Computed values

single gas-phase pair of neutral I and Re atoms, lowest state found, E(AB) − E(A) − E(B) by scalar-relativistic PBE0 (remark: not checked against measurements) => interaction energy (0.4 Å apart) 8522.4 eV, interaction energy (0.45 Å apart) 5908.0 eV, interaction energy (0.5 Å apart) 4235.9 eV, interaction energy (0.6 Å apart) 2337.1 eV, interaction energy (0.7 Å apart) 1344.6 eV, interaction energy (0.8 Å apart) 798.3 eV
an isolated pair of neutral B and Y atoms, lowest electronic state found, relative to the separate atoms by scalar-relativistic ωB97M-V (remark: not checked against measurements) => interaction energy (0.9 Å apart) 62.04 eV, interaction energy (1 Å apart) 37.63 eV, interaction energy (1.1 Å apart) 22.79 eV, interaction energy (1.2 Å apart) 13.89 eV, interaction energy (1.3 Å apart) 8.528 eV, interaction energy (1.4 Å apart) 5.148 eV
single gas-phase pair of neutral C and Br atoms, lowest state found, E(AB) − E(A) − E(B) by scalar-relativistic PBE0 (remark: not checked against measurements) => interaction energy (0.125 Å apart) 9934.7 eV, interaction energy (0.15 Å apart) 7156.9 eV, interaction energy (0.2 Å apart) 4098.9 eV, interaction energy (0.25 Å apart) 2612.2 eV, interaction energy (0.3 Å apart) 1790.0 eV, interaction energy (0.35 Å apart) 1244.4 eV
single gas-phase pair of neutral Cr and Au atoms, lowest state found, E(AB) − E(A) − E(B) by scalar-relativistic PBE0 (remark: not checked against measurements) => interaction energy (1.3 Å apart) 41.55 eV, interaction energy (1.4 Å apart) 27.04 eV, interaction energy (1.5 Å apart) 17.02 eV, interaction energy (1.6 Å apart) 10.43 eV, interaction energy (1.8 Å apart) 3.126 eV, interaction energy (2 Å apart) -0.136 eV
single gas-phase pair of neutral Zr and Sb atoms, lowest state found, E(AB) − E(A) − E(B) by scalar-relativistic LDA (remark: not checked against measurements) => interaction energy (0.35 Å apart) 8096.5 eV, interaction energy (0.4 Å apart) 5555.0 eV, interaction energy (0.45 Å apart) 3958.4 eV, interaction energy (0.5 Å apart) 2928.3 eV, interaction energy (0.6 Å apart) 1692.6 eV, interaction energy (0.7 Å apart) 998.5 eV
single gas-phase pair of neutral Sb and Xe atoms, lowest state found, E(AB) − E(A) − E(B) by scalar-relativistic MP2 (remark: not checked against measurements) => interaction energy (0.8 Å apart) 795.1 eV, interaction energy (0.9 Å apart) 508.6 eV, interaction energy (1 Å apart) 328.2 eV, interaction energy (1.1 Å apart) 216.6 eV, interaction energy (1.2 Å apart) 147.0 eV, interaction energy (1.3 Å apart) 102.1 eV
an isolated pair of neutral Mg atoms, lowest electronic state found, relative to the separate atoms by scalar-relativistic r2SCAN (remark: not checked against measurements) => interaction energy (2.4 Å apart) 0.996 eV, interaction energy (2.6 Å apart) 0.461 eV, interaction energy (2.8 Å apart) 0.153 eV, interaction energy (3 Å apart) -0.012 eV, interaction energy (3.25 Å apart) -0.103 eV
an isolated pair of neutral Ne and Re atoms, lowest electronic state found, relative to the separate atoms by scalar-relativistic MP2 (remark: not checked against measurements; lacks spin-orbit coupling, which matters here) => interaction energy (0.9 Å apart) 124.2 eV, interaction energy (1 Å apart) 79.99 eV, interaction energy (1.1 Å apart) 51.91 eV, interaction energy (1.2 Å apart) 34.16 eV, interaction energy (1.3 Å apart) 22.32 eV, interaction energy (1.4 Å apart) 14.78 eV